Crystal & Space group & Case & Functional & Remark & Si-29 contact hyperfine constant [MHz] & ²⁹Si dipolar hyperfine coupling T (A∥ = a_iso + 2T) [MHz] \\
\hline
4H-silicon carbide & - & complex formed by S incorporated on the C sublattice and S incorporated on the C sublattice, 4H polytype, charge +1, spin 1/2, on the hexagonal site of C and the quasi-cubic site of C, about Cs symmetry, nucleus: Si with 4 C at 1.88 to 1.89 Å, 2.73 Å from the atom with the most spin, mean of 2 alike & r2SCAN on HSE06 geometries & the isotropic part lacks core polarization & -20.6 & -1.20 \\
β-Si3N4 & P63/m & Si on N's site next to Ti on Si's site, charge 0, spin 1/2, on the N site with 3 Si at a mean 1.73 Å, about Cs symmetry, nucleus: Si with 4 N at 1.71 to 1.75 Å, 3.48 Å from the atom with the most spin, mean of 2 alike & PBEsol on HSE06 geometries & the isotropic part lacks core polarization & -16.6 & -0.88 \\
α-quartz silica & #154 & Tc incorporated on the Si sublattice, charge -1, spin 2, about C2 symmetry, nucleus: Si with 4 O at 1.58 to 1.63 Å, 3.19 Å from the atom with the most spin, mean of 2 alike & PBEsol on HSE06 geometries & the isotropic part lacks core polarization & -7.75 & -0.70 \\
sinoite (disilicon dinitride oxide) & - & complex formed by Al incorporated on the Si sublattice and Al incorporated on the Si sublattice, charge 0, spin 1, about C1 symmetry, nucleus: Si with 1 O at 1.61 Å and 3 N at 1.67 to 1.77 Å, 3.38 Å from the atom with the most spin & DFT-HSE06 & the isotropic part lacks core polarization & 13.8 & 0.31 \\
diamond cubic Si & Fd-3m & Au on Si's site next to interstitial Na, charge -1, spin 1/2, about C1 symmetry, nucleus: Si with 4 Si at 2.33 to 2.36 Å, 5.94 Å from the atom with the most spin & PBEsol on HSE06 geometries & the isotropic part lacks core polarization & -17.2 & -3.19 \\
zircon-type hafnium silicate & - & complex formed by Al incorporated on the Si sublattice and a vacancy on the O sublattice, charge 0, spin 1/2, about Cs symmetry, nucleus: Si with 4 O at 1.63 to 1.65 Å, 5.46 Å from the atom with the most spin & DD-PBE0 on HSE06 geometries & the isotropic part lacks core polarization & -17.5 & -0.71 \\
tetragonal zirconium silicate & #141 & complex formed by N incorporated on the O sublattice and P incorporated on the Si sublattice, charge +1, spin 1/2, about Cs symmetry, nucleus: Si with 4 O at 1.62 to 1.63 Å, 3.55 Å from the atom with the most spin, mean of 2 alike & DD-PBE0 on HSE06 geometries & the isotropic part lacks core polarization & 0.83 & -0.34 \\
zinc-blende Si0.5Ge0.5 & - & Ta incorporated on the Si sublattice, an ordered alloy, charge 0, spin 1/2, about D2d symmetry, nucleus: Si with 4 Ge at 2.39 to 2.41 Å, 3.97 Å from the atom with the most spin, mean of 8 alike & r2SCAN on HSE06 geometries & the isotropic part lacks core polarization & -38.1 & -1.38 \\
c-boron nitride & - & complex formed by Si incorporated on the B sublattice and a vacancy on the B sublattice, charge +1, spin 3/2, about Cs symmetry, nucleus: Si with 4 N at 1.65 to 1.71 Å, part of the defect, 4.03 Å from the atom with the most spin & PBEsol on HSE06 geometries & the isotropic part lacks core polarization & 2.88 & -0.41 \\